Formula, Symmetry, Functional, Remark, Lowest optical phonon frequency at Γ (imaginary shown as negative) [cm^-1]
tetragonal CrCoPt2, "I4/mmm, no. 139", SevenNet-0 (machine-learned potential), not the ground state, 77.11
cubic Ti3Ir, "Fm-3m, no. 225", PET-OMAD-S (machine-learned potential), -, 168.0